Computed values

HSE06 gives Bi₂RbCsH₂ (No. 1) (remark: doubtful: it includes the strain energy of another functional's geometry) a ΔE_mix vs. C2/m CsBiH and C2/m RbBiH of 2.906 meV atom⁻¹.